Calculated properties

We ran SevenNet-l3i5 (machine-learned potential) on Mg8S7Se (space group P3m1) and found that its mean atomic volume is 23.6 Å^3/atom.